Crystal & System & Method & Remark & Solution energy (taking up bixbyite Sm2O3 and giving off monoclinic ZrO2) [eV per Sm] & Change on doping in the vacuum-level step (face near the dopants minus far face) [eV] \\
\hline
a free-standing (-111) film of 6 cation layers cut from monoclinic (P21/c) ZrO2 & bare, doped with 2 Sm for Zr and 1 O vacancy per 44 Å² cell, dopants in the second cation layer & r2SCAN+rVV10 & not checked against measurements; includes a move of the O vacancy to the surface & 0.185 & -0.26 \\